DFT results

At the r2SCAN level, an O atom (bonded to 3 In and 1 Ga; 2.29 Å from the defect) at an O vacancy with one H 2.8 Å away (charge -1; as H on metal; the missing O was bonded to 2 In and 2 Ga; the metals nearest to the vacant site are In at 1.8 Å, Ga at 1.9 Å, In at 2.2 Å, Ga at 2.5 Å and Ga at 3.6 Å) in amorphous In-Ga mixed oxide with a molar In-to-Ga ratio of 2:1 (remark: such values missed their lab check; a learned potential made the glass; metals trap two of the electrons, and in HSE06 such forms are almost never as stable as charge +1; includes a lasting rearrangement of the glass; the sign means little, as η is near 1) shows a ¹⁷O quadrupole coupling constant (C_Q) of 3.93 MHz and a ηQ of 0.90.
According to LAK on r²SCAN geometries, an O atom (bonded to 3 Ga; 2.46 Å from the defect) at interstitial H (charge -1; as H on metal; nearest metals Ga at 1.6 Å, Ga at 1.8 Å, Ga at 3.3 Å, Ga at 3.3 Å and Ga at 3.4 Å) in amorphous Ga2O3 (remark: such values missed their lab check; a learned potential made the glass; usually not the lowest form at this charge) has a ¹⁷O quadrupole coupling constant (C_Q) of 5.29 MHz.
According to HSE06 on r²SCAN geometries, an O atom (bonded to 2 In and 2 Zn; 3.70 Å from the defect) at an O vacancy with one H 4.2 Å away (charge -1; as H on metal; the missing O was bonded to 2 In and 2 Zn; the metals nearest to the vacant site are In at 1.6 Å, Zn at 2.0 Å, Zn at 2.5 Å, In at 3.1 Å and Zn at 3.3 Å) in amorphous In-Zn mixed oxide with a molar In-to-Zn ratio of 1:2 (remark: such values missed their lab check; a learned potential made the glass; it may ionize in a larger cell; metals trap two of the electrons, and in HSE06 such forms are almost never as stable as charge +1) has a ¹⁷O quadrupole coupling constant (C_Q) of 2.21 MHz.
According to HSE06 on r²SCAN geometries, an O atom (bonded to 2 Ga and 1 Zn; to 2 Ga and 2 Zn without the defect; 3.85 Å from the defect) at interstitial H (charge -1; as a hydroxyl; nearest metals Zn at 2.3 Å, Zn at 2.5 Å, Zn at 2.8 Å, Zn at 3.0 Å and Zn at 3.4 Å) in amorphous Ga-Zn oxide (Ga:Zn = 1:5) (remark: such values missed their lab check; a learned potential made the glass; metals trap two of the electrons, and in HSE06 such forms are almost never as stable as charge +1; includes a lasting rearrangement of the glass) has a ¹⁷O quadrupole coupling constant (C_Q) of 4.48 MHz.